DFT results

4H-SiC in P63mc, Be on Si's site next to Sc on Si's site, in its lowest form at each charge; HSE06 (remark: not checked against measurements); change in defect formation energy at -1.5% volumetric strain under hydrostatic deformation, charge state -1, Fermi level at the VBM: 73 meV; change in defect formation energy at +1.5% volumetric strain under hydrostatic deformation, charge state -1, Fermi level at the VBM: -81 meV; formation enthalpy change of the defect in charge state -1 with -2% equibiaxial strain in the (001) plane, Fermi energy at the valence-band edge: -81 meV; formation energy at -1% strain under [100] uniaxial stress relative to the unstrained crystal, charge state -1, energetically most favourable orientation, Fermi level at the valence band maximum: -245 meV; formation energy at +1% strain under [100] uniaxial stress relative to the unstrained crystal, charge state -1, energetically most favourable orientation, Fermi level at the valence band maximum: -197 meV
diamond-cubic Ge in Fd-3m, Ir on Ge's site, in its lowest form at each charge; HSE06; change in defect formation energy at -1.5% volumetric strain under hydrostatic deformation, charge state +1, Fermi level at the VBM: -23 meV; change in defect formation energy at +1.5% volumetric strain under hydrostatic deformation, charge state +1, Fermi level at the VBM: 23 meV; strain-induced change in formation energy of the defect in charge state +1 with the Fermi level at the valence band maximum, most favourable orientation, (001) biaxial strain of -2%: 41 meV; strain-induced change in formation energy of the defect in charge state +1 with the Fermi level at the valence band maximum, most favourable orientation, (001) biaxial strain of +2%: 200 meV; formation energy at -1% strain under [110] uniaxial stress relative to the unstrained crystal, charge state +1, energetically most favourable orientation, Fermi level at the valence band maximum: 56 meV; formation energy at +1% strain under [110] uniaxial stress relative to the unstrained crystal, charge state +1, energetically most favourable orientation, Fermi level at the valence band maximum: 52 meV
Si, S-vacancy complex (S_Si–V_Si), ground-state configuration in each charge state; HSE06 (remark: the spin is unsure); ΔE^f (q = 0, hydrostatic, ΔV/V_0 = -1.5%): -227 meV; ΔE^f (q = 0, hydrostatic, ΔV/V_0 = +1.5%): 200 meV; formation energy relative to the unstrained crystal at +2% biaxial strain in the (001) plane, most stable orientation, defect charge 0: 117 meV; strain-induced shift in formation energy for the lowest-energy defect orientation, uniaxial stress along [110], +1% strain, q = 0: -4 meV
ZrSiO4 in I41/amd, Al on Si's site next to interstitial H, in its lowest form at each charge; HSE06 (remark: the pair may not be bound; not checked against measurements); change in defect formation energy at -1.5% volumetric strain under hydrostatic deformation, charge state -2, Fermi level at the VBM: 187 meV; change in defect formation energy at +1.5% volumetric strain under hydrostatic deformation, charge state -2, Fermi level at the VBM: -192 meV; formation enthalpy change of the defect in charge state -2 with -2% equibiaxial strain in the (001) plane, Fermi energy at the valence-band edge: 64 meV; formation enthalpy change of the defect in charge state -2 with +2% equibiaxial strain in the (001) plane, Fermi energy at the valence-band edge: -71 meV; formation energy at -1% strain under [100] uniaxial stress relative to the unstrained crystal, charge state -2, energetically most favourable orientation, Fermi level at the valence band maximum: 2 meV; formation energy at +1% strain under [100] uniaxial stress relative to the unstrained crystal, charge state -2, energetically most favourable orientation, Fermi level at the valence band maximum: -28 meV
monoclinic Ga₂O₃, Fe–Li defect pair (Fe_Ga–Liᵢ), ground-state configuration in each charge state; HSE06 (remark: the supercell may bias an open shell's anisotropy; not checked against measurements); ΔE^f (q = 0, hydrostatic, ΔV/V_0 = -1.5%): 166 meV; ΔE^f (q = 0, hydrostatic, ΔV/V_0 = +1.5%): -158 meV; formation energy at -2% (001) biaxial strain relative to the unstrained crystal, q = 0: 446 meV; formation energy at +2% (001) biaxial strain relative to the unstrained crystal, q = 0: -402 meV; change in defect formation energy at -1% strain under uniaxial stress along [100], charge state 0: 104 meV; change in defect formation energy at +1% strain under uniaxial stress along [100], charge state 0: -103 meV
ordered Hf₀.₅Zr₀.₅O₂ in Pc, Al–Y defect pair (Al_Zr–Y_Hf), alloy with ordered site occupancies, energetically preferred defect structure taken separately for each charge; HSE06 (remark: not checked against measurements); change in defect formation energy at -1.5% volumetric strain under hydrostatic deformation, charge state -2, Fermi level at the VBM: 94 meV; change in defect formation energy at +1.5% volumetric strain under hydrostatic deformation, charge state -2, Fermi level at the VBM: -109 meV; formation enthalpy change of the defect in charge state -2 with +2% equibiaxial strain in the (001) plane, Fermi energy at the valence-band edge: -212 meV; ΔE^f (q = -2, E_F = E_v, σ ∥ [100], ε = +1%): -16 meV
α-Al₂O₃, C–Zn defect pair (C_Al–Zn_Al), ground-state configuration in each charge state; HSE06 (remark: the supercell may bias an open shell's anisotropy; not checked against measurements); change in defect formation energy at -1.5% volumetric strain under hydrostatic deformation, charge state +1, Fermi level at the VBM: 179 meV; change in defect formation energy at +1.5% volumetric strain under hydrostatic deformation, charge state +1, Fermi level at the VBM: -188 meV; formation enthalpy change of the defect in charge state +1 with -2% equibiaxial strain in the (001) plane, Fermi energy at the valence-band edge: 155 meV; formation enthalpy change of the defect in charge state +1 with +2% equibiaxial strain in the (001) plane, Fermi energy at the valence-band edge: -66 meV; formation energy at -1% strain under [100] uniaxial stress relative to the unstrained crystal, charge state +1, energetically most favourable orientation, Fermi level at the valence band maximum: 21 meV; formation energy at +1% strain under [100] uniaxial stress relative to the unstrained crystal, charge state +1, energetically most favourable orientation, Fermi level at the valence band maximum: -21 meV
bixbyite In₂O₃ in Ia3̄, N–W defect pair (N_O–W_In), ground-state configuration in each charge state; HSE06 (remark: not checked against measurements); change in defect formation energy at -1.5% volumetric strain under hydrostatic deformation, charge state +2, Fermi level at the VBM: -25 meV; change in defect formation energy at +1.5% volumetric strain under hydrostatic deformation, charge state +2, Fermi level at the VBM: 21 meV; strain-induced change in formation energy of the defect in charge state +2 with the Fermi level at the valence band maximum, most favourable orientation, (001) biaxial strain of -2%: 14 meV; strain-induced change in formation energy of the defect in charge state +2 with the Fermi level at the valence band maximum, most favourable orientation, (001) biaxial strain of +2%: 45 meV; formation energy at -1% strain under [110] uniaxial stress relative to the unstrained crystal, charge state +2, energetically most favourable orientation, Fermi level at the valence band maximum: -10 meV; formation energy at +1% strain under [110] uniaxial stress relative to the unstrained crystal, charge state +2, energetically most favourable orientation, Fermi level at the valence band maximum: -14 meV